First-principles data

When Y₃AsTe₂ (P3̄m1) (biaxial ε∥ = +0.75%, (0001) plane) is calculated with HISS+SOC, the density of states within about 0.2 eV of the Fermi level is 0.381 states/eV per atom, the energy relative to the unstrained cell is 1.039 meV/atom and the mean in-plane stress, positive in tension is 0.807 GPa. We ran LDA on HfOHI (R3̄m) and found that its formation energy is -1.99 eV/atom. We ran TASK on Ge₂Si₅C (Cmm2) and found that its computed band gap is 0.00 eV. When Rb₃LuBr₄Cl₂ (P1̄) is calculated with PBEsol, the volume is 36.7 Å³/atom.